{"compound": "the first transition state in the aqueous cleavage of the Si-C bond of Si(OH)2-CH2 in the ring Si(OH)2CH2(SiH2CH2) (a cluster model of SiC or SiCO) by F⁻", "system": "3 further explicit waters, etchant at 1 mol/L, associative path; at this point: Si-F forms", "method": "B3LYP-D4/C-PCM", "Si–C distance to the leaving group [Å]": 1.897, "magnitude of the imaginary vibrational frequency [cm-1]": 145, "interatomic distance r(Si-F) for the developing bond [Å]": 2.186, "angle of the bond being formed to the leaving-group bond [deg]": 88}